Computed values

Q: What does HSE give for Hf6TeS (I222)?
A: The calculated electronic band gap is 0.00 eV.